formula	space group	functional	remark	enthalpy of mixing ΔH$_{mix}$ from the R3m end members Ga$_{3}$AlAs$_{3}$Sb and Ga$_{3}$InAs$_{3}$Sb [meV/atom]
Ga6AlInAs6Sb2	Pm	SCAN0	doubtful: it includes the strain energy of another functional's geometry	-2.824